First-principles data

GGA-PBEsol gives Y2Ga2Ge2N [I4/mmm] a cell volume per atom of 18.4 Å³/atom.

PET-MAD-S 1.6 (machine-learned potential) predicts that tetragonal SnIn$_6$Ag [#123] (remark: doubtful: it relaxed to a cell whose proportions differ from the given one's by over 8%) has a Hill shear modulus of 4.21 GPa, an isotropic Young's modulus in the Voigt–Reuss–Hill (VRH) scheme of 12.27 GPa, an elastic tensor component C$_{11}$ of 61.09 GPa, an elastic tensor component C$_{12}$ of 37.61 GPa, an elastic tensor component C$_{13}$ of 44.67 GPa and an elastic tensor component C$_{33}$ of 48.23 GPa.

r2SCAN-L gives cubic Co$_6$Hf$_2$B [#225] (+1.5% biaxial strain in the (001) plane) an electronic density of states near the Fermi level (within about 0.2 eV) of 0.372 states/eV per atom, a spin polarization near E$_F$ of -72.90 % and a highest spin moment of any atom of 0.642 μ_B.

GGA-PBEsol gives cubic AlPtPdHf [#216] a cell volume per atom of 16.1 Å³/atom.

PBEsol+DMFT gives trigonal TiCuInCl$_6$ [#149] (remark: doubtful: the run may have ended in a false, metastable or unconverged electronic or spin state) a highest long-lived on-site d-electron moment in the paramagnetic (PM) phase of 0.357 μ_B and a maximum instantaneous local moment of a d shell of 1.398 μ_B.

r²SCAN predicts that tetragonal In$_2$PdNiZr$_2$Mg$_2$ [#115] has an electronic density of states near the Fermi level (within about 0.2 eV) of 0.395 states/eV per atom.

rev-vdW-DF2 gives orthorhombic HgCl$_2$ [#62] (+3% biaxial strain in the (100) plane) a calculated minimum direct band gap of 2.743 eV. As measured, unstrained HgCl2 (Pnma) has a band gap of 4.4 eV.

HSE06 gives BePb3S4 [I-42m] an electron band mass of 0.79 m₀.

GGA-PBEsol predicts that hexagonal Pb$_6$Se$_5$S [#189] has a cell volume per atom of 28.3 Å³/atom.

r²SCAN predicts that hexagonal MnNbAs [#189] (remark: not the ground state; doubtful; without LO-TO splitting) has a highest-frequency Γ mode without LO–TO splitting of 302 cm-1.

PET-OMat-S (machine-learned potential) gives cubic Ni$_2$NbMg [#225] a Hill shear modulus of 55.82 GPa, an isotropic Young's modulus in the Voigt–Reuss–Hill (VRH) scheme of 148.3 GPa, an elastic tensor component C$_{11}$ of 190.2 GPa, an elastic tensor component C$_{12}$ of 120.6 GPa, an elastic tensor component C$_{44}$ of 76.63 GPa and a Poisson's ratio (Hill) of 0.328.

GGA-PBEsol gives orthorhombic Ba$_4$TeSI$_2$ [#65] a cell volume per atom of 38.1 Å³/atom.